Computed values

We ran DFT (PBE) on Zr3WRu2Si3 (space group Amm2) and found that its a-axis length is 3.535 Å, its lattice parameter b is 11.89 Å, its c lattice constant is 6.969 Å, its calculated density is 8.437 g/cc, its mean NN distance is 2.589 Å and its smallest first-neighbour distance of ruthenium is 2.442 Å.
When Sc₂MgHfO₆ (space group R-3) (under an applied pressure of 3 GPa) is calculated with PET-OMat-S (machine-learned potential), the volume is 12.1 Å3/atom.